WC gives AlZn₂Nb (space group P4/mmm, #123) a density of states within about 0.2 eV of the Fermi level of 0.237 states/eV per atom and a mean Fermi velocity of 6.603 10⁵ m/s.

mBEEF predicts that Al₂MoNbTi (space group P1̄, #2) (+2% axial strain in the [001] direction) has a density of states within about 0.2 eV of the Fermi level of 0.732 states/eV per atom.

DFT-LDA gives Cu2Sb-type MnAlGe (space group P4/nmm) (-2.25% biaxial strain in the (001) plane, other dimensions held) a density of states within about 0.2 eV of the Fermi level of 0.548 states/eV per atom, a spin polarisation near the Fermi level of -24.16 % and a largest spin moment on one atom of 2.076 μB. In experiments on unstrained MnAlGe (Cu2Sb type, P4/nmm), the ordered moment is 1.7 μB (for Mn, M(I) site).

r2SCAN meta-GGA gives Ru3Co2Rh3 (space group Pmm2) (+3% shear strain between [010] and [001]) a density of states within about 0.2 eV of the Fermi level of 1.067 states/eV per atom, a spin polarisation near the Fermi level of 2.39 %, a largest spin moment on one atom of 1.936 μB, an energy relative to the unstrained cell of 3.947 meV/atom and a shear stress of 3.180 GPa.